Simulation summary

| crystal | space group | case | method | V/N [Å³ per atom] |
|---|---|---|---|---|
| Sc2InAlN4 | C2/m | uniaxially strained by -1.6% along [100] | PET-MAD-S 1.6 (machine-learned potential) | 11 |
| Ag4SnBi | F-43m | - | PET-MAD-S 1.6 (machine-learned potential) | 21 |